Computed values

LAK on r²SCAN geometries gives a Zn atom (bonded to 4 O; 3.98 Å from the defect) at interstitial H (charge +1; as a hydroxyl; nearest metals Ga at 2.5 Å, In at 2.7 Å, Ga at 2.8 Å, Zn at 2.8 Å and In at 2.9 Å) in amorphous In-Ga-Zn oxide (In:Ga:Zn = 2:2:1) (remark: such values missed their lab check; a learned potential made the glass) a ⁶⁷Zn NQCC (C_Q) of -14.8 MHz.
r2SCAN gives phosphorus impurity at the (11-22)[1-100] symmetric tilt boundary in hexagonal close-packed ruthenium (one solute atom per 0.95 nm²) (remark: not checked against measurements; the host has moments that may be an artifact) a FS segregation energy with the solute staying at the site exposed by cleavage, substitutional site in bulk Ru as zero (negative = bound) of -2.88 eV.
r²SCAN ΔSCF on r²SCAN+rVV10 geometries predicts that a Si atom (in CH3Cl2Si; bonded to C and 2 Cl, and to O of the surface) of reacted SiMeCl3 (split into CH3Cl2Si (on O) and Cl (with no bond to the surface)) on amorphous Al2O3 with 7.2 OH groups/nm² (coverage 0.90 per nm²) (remark: its lab check passed, but had no case like this; one small patch, and a learned potential made the glass; the surface is metastable, as it has a lower form; other products may be lower) has an EB(Si 2p3/2) (adsorbate-free surface E_vac = 0, calibrated to one experimental line) of 107.62 eV.
DD-r²SCAN predicts that P_i diffusion in beta-silicon nitride (path: the lowest for long-range travel along one line, charge +1) (remark: a rival form or path lies close; not checked against measurements) has a lowest principal value of the migration dipole tensor, P_saddle − ⟨P_ground⟩ with the ground state averaged over its orientations (positive when it dilates the lattice) of -3.3 eV, a ΔP2 (ΔP1 ≤ ΔP2 ≤ ΔP3), principal values of the saddle-point elastic dipole minus the orientation-averaged ground-state dipole, positive = expansive of -2.2 eV and a ΔP_max, largest principal elastic dipole of the transition state after subtracting the orientation-averaged ground-state dipole (positive for dilatation of the crystal) of 4.8 eV.
DD-RSH-CAM gives Mg on Y's site in YAl3N4 in Cm (an ordered alloy) (remark: this method missed its lab check on levels) a spectral width of the emission at T = 300 K (e⁻ capture, initial q = 0) of 0.62 eV.
r²SCAN+rVV10 gives (001)-oriented polar orthorhombic Hf0.5Zr0.5O2 (space group Pca2_1) between short-circuited (110)-oriented molybdenum electrodes (8 cation planes thick, ordered alloy, bcc Mo strained to fit the film, abrupt single-domain model, polarization counted from cubic fluorite, polarized from bottom to top, with one O vacancy between cation planes 2 and 3 from the bottom, on a site that is threefold in the bulk, one per 79 Å², neutral cell, planes counted from the interface that the polarization points away from) (remark: not checked against measurements) a DOS at the Fermi level in cation layer 7 of 0.0085 per eV per cation and a DOS at the Fermi level in cation layer 8 of 0.16 per eV per cation.
HSE06 predicts that carbon replacing hafnium in baddeleyite-type hafnia (neutral, C relaxed off the site, like an interstitial beside a vacancy) has a length of each of the 2 shortest C–O contacts, counting neighbors of C and of its unrelaxed position of 1.27 Å, a k_stretch(C–O) for the 2 nearest O neighbouring C or its starting site of 40.3 eV/Å², a C–O distance for the 3rd nearest O atom among the neighbors of C and of its initial site of 1.30 Å, a C–O bond-stretching force constant (3rd closest O atom among the neighbours of C and of its original site) of 31.6 eV/Å², a d(C–O) for the 4th closest O atom among the neighbours of C and of its initial site of 2.54 Å and a C–O stretching force constant for the 4th nearest O among the neighbors of C and of its initial site of -0.4 eV/Å².
rev-vdW-DF2 gives an ordered monolayer of the carboxylic acid C12H24O3 (R-COOH → RCOO* + H*, R = 11-hydroxyundecyl, H* on a surface anion) on bare monoclinic WO3(001) (1.84 molecules per nm², 1 per cell) (remark: protons moved, so the layer isn't quite the equation's product) a number of gauche defects in the tails of 0 per cell, a ⟨N_bonds⟩ (molecule–surface) of 1 per molecule and a bond length between the molecule's anchoring O atom and the substrate W of 2.17 Å.
PBE0-D3(BJ)/SMD//B3LYP-D4 with 12 explicit outer waters predicts that the binding of F⁻ to [CoF(H2O)5]²⁺ in aqueous solution to form [CoF2(H2O)4]⁺ and H2O (remark: the same calculation in ωB97M-V/SMD missed its lab check; the method's mean absolute error on like measurements is 2.2 log units) has a log10 of the complex formation constant at 25 °C of -0.7.
ωB97M-V//ωB97X-D3(BJ) gives gaseous Ru(Me-amd)(CO)2 (name: dicarbonyl(N,N'-dimethylacetamidinato)ruthenium) (remark: not checked against measurements) a vertical ionization energy of 7.29 eV, an EA_v of 1.32 eV, an adiabatic electron affinity of 1.51 eV and a first VDE of the corresponding monoanion of 1.79 eV.
HSE06+rVV10 on r²SCAN+rVV10 geometries predicts that free-standing monolayer 1H-MoSe2 with a vacancy of one Mo and all its six Se neighbours (in a periodic sheet of 74 atoms) has a HOMO level (vacuum level = 0) of -5.64 eV and a LUMO level (vacuum level = 0) of -4.82 eV.
r2SCAN predicts that an O atom (bonded to 1 Ga and 2 Zn; to 1 In, 1 Ga and 2 Zn without the defect; 1.67 Å from the defect) at interstitial H (charge +1; as a hydroxyl; nearest metals Ga at 2.4 Å, In at 2.6 Å, Zn at 2.7 Å, Zn at 2.7 Å and Ga at 2.9 Å) in amorphous InGaZnO4 quenched at 3 K/ps (remark: not checked against measurements; a learned potential made the glass; without the cell's charged background, about 0.2 eV higher per unit of positive charge; with the core hole its sign may differ) has an O 1s binding energy shift without final-state effects, relative to the O average in the defect-free film of -0.17 eV and an O 1s BE shift (initial state only, same atom, defective minus pristine) of -0.44 eV.
PBEsol ΔSCF on r²SCAN+rVV10 geometries gives an O atom (bonded to C, and to Cu of the surface) of intact adsorbed acetone on adsorbate-free Cu(111) (coverage 1.14 per nm²) (remark: not checked against measurements) a core-level O 1s binding-energy shift (relative to O bonded to C in gaseous acetone, after adding the adsorbate-free surface's work function) of -1.11 eV.
scalar-relativistic r²SCAN gives an isolated pair of neutral F and Si atoms (lowest electronic state found, positive if the Si end is positive) a dipole moment μ at an interatomic distance of 0.35 Å of -3.73 D, a dipole moment μ at an interatomic distance of 0.4 Å of -3.82 D, a dipole moment μ at an interatomic distance of 0.45 Å of -3.84 D, a dipole moment μ at an interatomic distance of 0.5 Å of -3.83 D, a dipole moment μ at an interatomic distance of 0.6 Å of -3.81 D and a dipole moment μ at an interatomic distance of 0.7 Å of -2.84 D.
B2GP-PLYP-D3(BJ)//ωB97X-D3(BJ) predicts that the gas-phase dissociation MoCl4(PMe3)2 → MoCl4(PMe3) + PMe3 (remark: not checked against measurements) has a BDE at 0 K of 1.50 eV.
harmonic transition-state theory on rev-vdW-DF2 predicts that *CH2N → *CH2 + *N on t-MoSi2(112) (tetragonal phase, Si-terminated) (remark: this method missed its lab check on barriers; the surface itself rearranges) has a log₁₀ of the forward rate constant kf (s⁻¹) at 200 °C of 4.8, a log₁₀ of the forward rate constant kf (s⁻¹) at 300 °C of 6.3, a log₁₀ of the forward rate constant kf (s⁻¹) at 400 °C of 7.3 and a log₁₀(k_−1/s⁻¹), reverse step, per site with θ = 1 for each reacting adsorbate, T = 300 °C of 1.3.
HSE06 predicts that near-interface O vacancy in Al2O3/GaN(0001) (2.9 Å into the amorphous Al2O3 from interface 2, the N face, (000-1), of GaN against Al2O3, at a site bonded to 3 Al) (remark: one site in one model; shallow levels aren't counted; includes a wider rearrangement of the stack; a lower structure may be missing) has a lowest-energy charge state with the Fermi level at the GaN valence band edge of 2 e and a thermodynamically stable charge state at EF = E_CBM in GaN of 0.00 e.
LDA predicts that monoclinic (P21/c) ZrO2 with Y on 12.5% of the cation sites and Ta on 12.5% of the cation sites (stress-free, one quasi-random Zr24Y4Ta4O64 cell) (remark: not checked against measurements) has a shortest axis of the pseudocubic unit cell of 5.091 Å, a second-longest pseudocubic lattice parameter of 5.198 Å and a maximum pseudocubic lattice parameter of 5.234 Å.
PBE0-D3(BJ)//ωB97X-D3(BJ) predicts that gaseous IrOF2⁻ (triplet, anion of: difluorooxoiridium) (remark: the singlet is spin-contaminated, so the true gap may differ much) has a singlet–triplet splitting ΔEST (singlet minus triplet, no ZPE) of 0.17 eV.
RPBE//rev-vdW-DF2 gives cyclo[CCCH2CHCHCCHCH] adsorbed on Rh(111) (remark: the same calculation in rev-vdW-DF2 missed its lab check) a ΔE_form (ref. CH4(g) and H2(g)) of 10.87 eV.
PBEsol ΔSCF on r²SCAN+rVV10 geometries gives an O atom (in C2H7HfO3; bonded to H and Hf; accepting an H bond from O) of the adsorbed product of the step O-Hf(OMe)3* + H2O → O-Hf(OH)(OMe)2* + MeOH (earlier: Hf(OMe)4 monomer binds at O-H and loses OMe as MeOH) on α-cristobalite SiO2(101) with 4.9 single silanols per nm² (coverage 0.61 per nm²) (remark: not checked against measurements; the product may have lower forms) an EB(O 1s) − EB(O 1s of O bonded to 2 H in gas-phase H2O) of -2.18 eV.
DD-PBE0 on HSE06 geometries gives the complex formed by a zinc monovacancy and silicon replacing zinc in ZnO (zinc oxide) (charge +1, spin 1/2, about C1 symmetry, nucleus: Zn with 4 O at 1.97 to 1.98 Å, 3.56 Å from the atom with the most spin) (remark: the sign means little, as η is near 1) a ⁶⁷Zn quadrupolar coupling constant CQ of -1.60 MHz.
PBEsol gives Ba-substituted rutile TiO2 (8-f.u. supercell, 2 Ba_Ti, 2 oxygen vacancies) (lowest arrangement found, stress-free, space group Ima2) (remark: not checked against measurements; the rutile cell is probably only metastable; the rutile cell is partly reconstructed; functionals give different space groups) a softest optical mode frequency at Γ (22 atoms per cell, LO-TO splitting not included) of 76 cm-1 and a maximum zone-center optical frequency ω_max for the 22-atom cell excluding LO-TO splitting of 854 cm-1.
r2SCAN gives wurtzite Al0.67Sc0.33N with 16.7% La on the cation sublattice ((0001) film at +3% biaxial strain, one quasi-random Al24Sc16La8N48 cell) (remark: not checked against measurements) a lattice parameter a of 3.526 Å and a c-axis lattice parameter of 4.993 Å.